Task: estimate the r2SCAN meta-GGA result for Ni6CuAl (P4/mmm).
Answer: L* value 84, CIELAB a* 0.00, CIE b* 2 and chroma (C*_ab) 2

Task: estimate the r2SCAN meta-GGA result for Au8Ga2Sn (C2/m).
Answer: L* value 89, CIELAB a* -1, CIE b* 6 and chroma (C*_ab) 6

Q: What does r2SCAN meta-GGA give for SrCaZnGe (F-43m)?
A: The L* value is 80, the CIELAB a* is 4, the CIE b* is 2 and the chroma (C*_ab) is 4.

Q: What does r2SCAN meta-GGA give for Ni2Cu3 (R-3m)?
A: The L* value is 83, the CIELAB a* is 2, the CIE b* is 4 and the chroma (C*_ab) is 5.

Task: estimate the r2SCAN meta-GGA result for LaRhGa4Ge2 (P4/mmm).
Answer: L* value 80, CIELAB a* 3, CIE b* 2 and chroma (C*_ab) 4

Q: What does r2SCAN meta-GGA give for La2Pd2AsP (P-6m2)?
A: The L* value is 74, the CIELAB a* is 1, the CIE b* is 9 and the chroma (C*_ab) is 9.

Task: estimate the r2SCAN meta-GGA result for Ba2CaPdO6 (Fm-3m).
Answer: L* value 40, CIELAB a* -10, CIE b* -11 and chroma (C*_ab) 14

Task: estimate the r2SCAN meta-GGA result for La2NiCuC (P4/mmm).
Answer: L* value 79, CIELAB a* -9, CIE b* 9 and chroma (C*_ab) 13

Task: estimate the r2SCAN meta-GGA result for SrPt3Ge (P4/nmm).
Answer: L* value 83, CIELAB a* -1, CIE b* 4 and chroma (C*_ab) 5

Task: estimate the r2SCAN meta-GGA result for ScHf2N3 (P-3m1).
Answer: L* value 95, CIELAB a* -12, CIE b* 37 and chroma (C*_ab) 39

Q: What does r2SCAN meta-GGA give for Ba2YPtO6 (Fm-3m)?
A: The L* value is 39, the CIELAB a* is -2, the CIE b* is -5 and the chroma (C*_ab) is 6.

Task: estimate the r2SCAN meta-GGA result for YPd4Si2 (P42/mnm).
Answer: L* value 79, CIELAB a* 3, CIE b* 6 and chroma (C*_ab) 7

Task: estimate the r2SCAN meta-GGA result for CaYSi3 (Cmcm).
Answer: L* value 76, CIELAB a* 1, CIE b* 11 and chroma (C*_ab) 11

Task: estimate the r2SCAN meta-GGA result for MgAgGa (P-62m).
Answer: L* value 87, CIELAB a* 0.00, CIE b* -5 and chroma (C*_ab) 5

Task: estimate the r2SCAN meta-GGA result for Ca2NiCu3Ge4 (P-4m2).
Answer: L* value 80, CIELAB a* 3, CIE b* 20 and chroma (C*_ab) 20

Task: estimate the r2SCAN meta-GGA result for La3Pd4Si2 (C2/m).
Answer: L* value 75, CIELAB a* 7, CIE b* 4 and chroma (C*_ab) 8